NdRu2Ge2 (I4/mmm), (100) surface, 6.3 Å film by r2SCAN+rVV10 -> density of states within about 0.2 eV of the Fermi level 0.669 states/eV per atom